DFT results

RPBE on rescaled r²SCAN geometries run on Al [Fm-3m, cubic], self-supporting film (orientation (100), thickness 0.4 nm), 2 atomic layers, 300 K, current along [001] (remark: not checked against measurements) finished: ballistic conductance per width = 8.91 G₀/nm, ballistic conductance per cross-sectional area = 1.70 ×10¹⁵ S/m², ratio to the bulk's ballistic conductance per area = 1.11, ratio to the bulk's conductivity (at the same constant relaxation time) = 0.976
LAK on r²SCAN geometries run on amorphous In-Ga oxide (In:Ga = 1:2), O atom (bonded to 2 In and 2 Ga; 3.15 Å from the defect) at interstitial H (charge -1; as a hydroxyl; nearest metals Ga at 2.3 Å, Ga at 2.5 Å, In at 2.7 Å, Ga at 2.9 Å and In at 3.1 Å) (remark: such values missed their lab check; a learned potential made the glass; metals trap two of the electrons, and in HSE06 such forms are almost never as stable as charge +1) finished: quadrupole coupling C_Q of ¹⁷O = 1.55 MHz
r²SCAN+rVV10 run on one Sn atom on freestanding graphene with a single C vacancy surrounded by 3 substitutional N atoms in place of its rim atoms (remark: not checked against measurements) finished: barrier to pass through the sheet from where it lands = 5.42 eV
harmonic transition-state theory on rev-vdW-DF2 run on reaction Al(acac)(CH3)* → Al(acac)* + CH3* on Mo(111), acac: acetylacetonate (remark: this method missed its lab check on barriers) finished: log10 of the forward rate constant in s⁻¹ (200 °C) = 6.7, log10 of the forward rate constant in s⁻¹ (300 °C) = 7.8, log10 of the forward rate constant in s⁻¹ (400 °C) = 8.6, log10 of the backward rate constant in s⁻¹ (300 °C, per site at unit coverages) = 8.5
HSE06 on r²SCAN geometries run on non-crystalline Ga-Zn oxide of metal composition Ga:Zn = 2:1, O atom (bonded to 2 Ga and 1 Zn; 3.97 Å from the defect) at interstitial H (charge -1; as H on metal; nearest metals Zn at 1.6 Å, Zn at 1.7 Å, Zn at 2.4 Å, Zn at 2.8 Å and Ga at 3.5 Å) (remark: such values missed their lab check; a learned potential made the glass; usually not the lowest form at this charge; includes a lasting rearrangement of the glass) finished: quadrupole coupling C_Q of ¹⁷O = 5.31 MHz
rev-vdW-DF2 run on amorphous Ta2O5 surface carrying 4.7 × 10¹⁴ OH/cm², band of the O-H stretch of OH bonded to Ta (3 modes per cell), 1.3 nm² cell (remark: not checked against measurements; one small patch, and a learned potential made the glass) finished: infrared intensity (per cell, field normal to the surface) = 180 km/mol
r²SCAN+rVV10 run on clean m-HfO2(001), etch step CH2F2(g) → CH2F (on 1 Hf and 1 O) + F (on 2 Hf) (CH2F2 breaking its C-F bond), 1.06 nm² cell (remark: not checked against measurements; the surface is metastable, as it has a lower form) finished: activation barrier (from the adsorbed state) = 1.04 eV, transition-state energy (relative to the separated reactants) = 0.21 eV, reverse barrier = 3.73 eV
r²SCAN+rVV10//rev-vdW-DF2 run on surface step CH2C(O)CHC(CH2)O* + O* → CH2C(O)CHC(CH)O* + OH* on the (10-11) face of ruthenium (remark: not checked against measurements) finished: reaction energy (each species adsorbed separately) = 0.68 eV
PBEsol run on CaSi [Cmcm], interstitial Ca (remark: the same calculation in r2SCAN missed its lab check on diffusion in compounds; a lower path may exist) finished: migration barrier (along b) = 1.49 eV, activation energy of diffusion, formation plus migration (along b, stoichiometric crystal at 300 °C) = 4.98 eV
RPBE run on titanium adatom on silver (111) (remark: the same calculation in r2SCAN+rVV10 missed its lab check on barriers) finished: hopping diffusion barrier in the easiest direction = 0.016 eV
harmonic transition-state theory on optB88-vdW//rev-vdW-DF2 run on reaction AlH2(acac)* → AlH(acac)* + H* on Ni(111), acac: acetylacetonate (remark: the same calculation in rev-vdW-DF2 missed its lab check on barriers) finished: log10 of the backward rate constant in s⁻¹ (300 °C, per site at unit coverages) = 4.8, log10 of the reaction probability per collision from the gas (300 °C) = 0.0
PBEsol + dilute-defect thermodynamics run on AuAl [P21/m], Au vacancy, the 2e Au site whose nearest neighbor is Al at 2.61 Å, cell with β = 92° (remark: not checked against measurements) finished: effective formation energy at low temperature (stoichiometric crystal) = 0.96 eV